{"formula": "Ba2AuZn3Ge4", "sg": "P-4m2", "xc": "r2SCAN meta-GGA", "unscreened plasma energy of free electrons [eV]": 4.09, "least unscreened plasma energy over polarisations [eV]": 3.08, "lowest plasmon [eV]": 12.10, "sunlight absorbed by an opaque piece [%]": 41, "daylight through a 10 nm film [%]": 26, "width of hyperbolic range [eV]": 0.02}
{"formula": "C16H16CdN6O8", "sg": "P-1", "xc": "r²SCAN+rVV10", "bulk over shear modulus": 2.60, "longitudinal sound speed [km/s]": 4.45, "transverse sound speed [km/s]": 2.24, "mean sound speed [km/s]": 2.52, "Debye temperature [K]": 359, "minimum lattice thermal conductivity [W/(m K)]": 1.1}
{"formula": "MgZn3", "sg": "R-3m", "xc": "r2SCAN meta-GGA", "interband ε2 (0.5 eV)": 146, "interband ε2 (0.75 eV)": 70, "interband ε2 (1 eV)": 50, "interband ε2 (1.25 eV)": 46, "interband ε2 (1.5 eV)": 51, "interband ε2 (2 eV)": 29}
{"formula": "GaTeI7", "sg": "Pc", "xc": "HSE06 hybrid DFT", "calculated band gap [eV]": 2.43}
{"formula": "NaCaPaO4", "sg": "Imma", "xc": "HSE06 hybrid DFT", "calculated band gap [eV]": 5.25}
{"formula": "SrLa2Te3", "sg": "P-3m1", "xc": "r²SCAN+rVV10", "electrons per atom (filled shells, La 5d)": 2.2, "electrons per atom (filled shells, La 4f)": 0.2, "band centre from the Fermi level (filled shells, La 4f) [eV]": -2.20, "electrons per atom (filled shells, Te 5s)": 1.7, "band centre from the Fermi level (filled shells, Te 5s) [eV]": -12.20, "electrons per atom (filled shells, Te 5p)": 4.7}
{"formula": "BaPa2F11", "sg": "Ibam", "xc": "r2SCAN meta-GGA", "electrons per atom (filled shells, F 2p)": 5.4, "band centre from the Fermi level (filled shells, F 2p) [eV]": -6.12}
{"formula": "RbKTeSe4", "sg": "Cm", "xc": "r²SCAN+rVV10", "electrons per atom (filled shells, Te 5p)": 3.8, "band centre from the valence band top (filled shells, Te 5p) [eV]": -2.82, "electrons per atom (filled shells, Se 4p)": 4.5, "band centre from the valence band top (filled shells, Se 4p) [eV]": -2.59}
{"formula": "SrPtAuBi2", "sg": "P21/m", "xc": "r²SCAN+rVV10", "mean Bader charge (Sr) [e]": 1.46, "mean Bader charge (Pt) [e]": -0.94, "mean Bader charge (Au) [e]": -0.92, "mean Bader charge (Bi) [e]": 0.20}
{"formula": "SrRh2O4", "sg": "Pmmn", "xc": "r2SCAN meta-GGA", "distance to the next valence band [eV]": 0.00}
{"formula": "Pd8AlP2", "sg": "C2/m", "xc": "r2SCAN meta-GGA", "plasma frequency [eV]": 3.90, "rms Fermi velocity [×10⁵ m/s]": 5.18, "resistivity times mean free path [×10⁻¹⁶ Ω m²]": 17.9, "lowest plasma frequency [eV]": 3.55, "highest plasma frequency [eV]": 4.15, "resistivity times mean free path along best axis [×10⁻¹⁶ Ω m²]": 16.1}
{"formula": "Hf4Pd3Pt", "sg": "Pm", "xc": "r2SCAN meta-GGA", "resistivity times mean free path along worst axis [×10⁻¹⁶ Ω m²]": 19.3}
{"formula": "TaNbW4Mo2", "sg": "P-4m2", "xc": "r2SCAN meta-GGA", "plasma frequency [eV]": 6.37, "rms Fermi velocity [×10⁵ m/s]": 7.55, "resistivity times mean free path [×10⁻¹⁶ Ω m²]": 10.4, "lowest plasma frequency [eV]": 6.21, "highest plasma frequency [eV]": 6.68, "resistivity times mean free path along best axis [×10⁻¹⁶ Ω m²]": 9.53}
{"formula": "LaSn2Te4", "sg": "Cmcm", "xc": "r²SCAN+rVV10", "wavelength (dip in reflectance) [nm]": 480, "reflectance (dip in reflectance) [%]": 45}
{"formula": "FrK2TaTe4", "sg": "I-42m", "xc": "r²SCAN+rVV10", "distance to the next valence band [eV]": 0.15}
{"formula": "AgNbO3", "sg": "R-3", "xc": "r2SCAN meta-GGA", "distance to the next valence band [eV]": 0.00}
{"formula": "Zr3Cu4Ge6", "sg": "I4/mmm", "xc": "r2SCAN meta-GGA", "interband ε2 (0.5 eV)": 54, "interband ε2 (0.75 eV)": 41, "interband ε2 (1 eV)": 40, "interband ε2 (1.25 eV)": 35, "interband ε2 (1.5 eV)": 35, "interband ε2 (2 eV)": 23}
{"formula": "Cu6WSiS8", "sg": "P63mc", "xc": "r2SCAN meta-GGA", "bulk modulus [GPa]": 68}
{"formula": "LaRh3Si2", "sg": "P6/mmm", "xc": "r2SCAN meta-GGA", "electrons per atom (filled shells, La 5d)": 2.1, "band centre from the Fermi level (filled shells, La 5d) [eV]": -3.03, "electrons per atom (filled shells, La 4f)": 0.2, "band centre from the Fermi level (filled shells, La 4f) [eV]": -2.24, "electrons per atom (filled shells, Rh 4d)": 8.4, "band centre from the Fermi level (filled shells, Rh 4d) [eV]": -3.12}
{"formula": "Sr3TiIrO7", "sg": "I4mm", "xc": "r2SCAN meta-GGA", "shear modulus [GPa]": 81.3, "Young's modulus [GPa]": 208, "Poisson ratio": 0.28, "density [g/cm³]": 6.51, "hydrostatic bulk modulus [GPa]": 157, "universal anisotropy index": 0.13}
{"formula": "Sr2CuGe2O7", "sg": "P-421m", "xc": "r2SCAN meta-GGA", "electrons per atom (filled shells, O 2p)": 5.1, "band centre from the valence band top (filled shells, O 2p) [eV]": -3.24}
{"formula": "PdPt7Ge2Bi2", "sg": "I4/mmm", "xc": "r2SCAN meta-GGA", "mean Bader charge (Pd) [e]": 0.19, "mean Bader charge (Pt) [e]": -0.44, "mean Bader charge (Ge) [e]": 0.75, "mean Bader charge (Bi) [e]": 0.70}
{"formula": "YbCdSn", "sg": "P-62m", "xc": "r2SCAN meta-GGA", "sunlight absorbed by an opaque piece [%]": 45, "daylight through a 10 nm film [%]": 14, "width of hyperbolic range [eV]": 0.00, "mean interband ε2 from 800 to 2500 nm": 24}
{"formula": "Hf2TaAlB8", "sg": "P6/mmm", "xc": "r2SCAN meta-GGA", "absorption of a small sphere in water (400 to 700 nm) [μm²/μm³]": 13, "absorption of a small sphere in water (700 to 1350 nm) [μm²/μm³]": 5.4}